First-principles data

HSE06 (partly with r2SCAN force constants) + T-matrix and Boltzmann transport gives a Ni substitutional on Si in 3C-SiC (space group F-43m) (charge +2, no free-carrier scattering, 1e20 defects/cm³, 300 K, relaxation-time approximation) (remark: the same calculation in r2SCAN missed its lab check on dopants that give free carriers; the defect's scattering is probably a little low; may not be converged in the phonon mesh; from a small supercell, whose images affect the defect strongly) a cut-off frequency below which phonon modes account for 50% of the lattice heat conduction of 2.7 THz and a phonon mean free path at 50% cumulative thermal conductivity of 1300 nm.

PBEsol (partly with r2SCAN force constants) + T-matrix and Boltzmann transport predicts that a Na substitutional on B in BN (space group F-43m) (charge -2, no free-carrier scattering, 1e20 defects/cm³, 300 K, relaxation-time approximation) (remark: the same calculation in r2SCAN missed its lab check on dopants that give free carriers; the defect's scattering is probably a little low) has a cut-off frequency below which phonon modes account for 50% of the lattice heat conduction of 7.0 THz and a phonon mean free path at 50% cumulative thermal conductivity of 160 nm.

PBEsol (partly with r2SCAN force constants) + T-matrix and Boltzmann transport predicts that a La substitutional on Ga in wurtzite GaN (neutral, 1e20 defects/cm³, 300 K, relaxation-time approximation) (remark: the same calculation in r2SCAN missed its lab check; from a small supercell, whose images affect the defect strongly) has a cut-off frequency below which phonon modes account for 50% of the lattice heat conduction of 3.6 THz and a phonon mean free path at 50% cumulative thermal conductivity of 140 nm.

HSE06 (partly with r2SCAN force constants) + T-matrix and Boltzmann transport gives a C substitutional on Al in zincblende AlAs (space group F-43m) (neutral, 1 unpaired electron, 1e20 defects/cm³, 300 K, relaxation-time approximation) (remark: the same calculation in r2SCAN missed its lab check; leaves out scattering by the defect's spin or reorientation; the change in the bonds probably reaches beyond the atoms calculated; from a small supercell, whose images affect the defect strongly) a cut-off frequency below which phonon modes account for 50% of the lattice heat conduction of 1.9 THz and a phonon mean free path at 50% cumulative thermal conductivity of 300 nm.

r2SCAN + T-matrix and Boltzmann transport gives a Ge substitutional on Ga in ZB GaAs (charge +1, no free-carrier scattering, 1e20 defects/cm³, 300 K, relaxation-time approximation) (remark: this method missed its lab check on dopants that give free carriers; the defect's scattering is probably a little low) a cut-off frequency below which phonon modes account for 50% of the lattice heat conduction of 1.7 THz and a phonon mean free path at 50% cumulative thermal conductivity of 190 nm.

r2SCAN + T-matrix and Boltzmann transport predicts that C on Ge's site in diamond-cubic Ge (space group Fd-3m) (neutral, 1e20 defects/cm³, 300 K, relaxation-time approximation) (remark: this method missed its lab check) has a cut-off frequency below which phonon modes account for 50% of the lattice heat conduction of 1.3 THz and a phonon mean free path at 50% cumulative thermal conductivity of 590 nm.

r2SCAN + T-matrix and Boltzmann transport gives Fe at an interstitial site in cubic BAs (space group F-43m) (neutral, 2 unpaired electrons, 1e20 defects/cm³, 300 K, relaxation-time approximation) (remark: this method missed its lab check; leaves out scattering by the defect's spin or reorientation) a cut-off frequency below which phonon modes account for 50% of the lattice heat conduction of 2.5 THz and a phonon mean free path at 50% cumulative thermal conductivity of 510 nm.

HSE06 (partly with r2SCAN force constants) + T-matrix and Boltzmann transport predicts that a C substitutional on Si in beta-Si3N4 (space group P63/m) (charge -2, C relaxed off the site, no free-carrier scattering, 1e20 defects/cm³, 300 K, relaxation-time approximation) (remark: the same calculation in r2SCAN missed its lab check on dopants that give free carriers; the defect's scattering is probably a little low; this method makes the pure crystal's conductivity far too high) has a cut-off frequency below which phonon modes account for 50% of the lattice heat conduction of 3.5 THz and a phonon mean free path at 50% cumulative thermal conductivity of 410 nm.